When ordered Ba0.5Ca0.5WS4 (space group I-4, no. 82) is calculated with r2SCAN meta-GGA (remark: doubtful: the cell and its end members may not have kept one structure), the energy of mixing from BaWS4 and CaWS4 in the I41/a structure is 13.66 meV/atom.